DFT results

Zr4HgN3(01-18) in R-3m by r2SCAN meta-GGA → E_surf 1.44 J m-2
antiperovskite TlTi3C by r2SCAN meta-GGA → max. atomic moment 0.27 μ_B, saturation magnetization 0.00 T, abs((N_↑ − N_↓)/(N_↑ + N_↓)) at EF 0.00 %, magnetic energy difference ΔE = E_other − EFM (lowest-energy other order) -6 meV per magnetic atom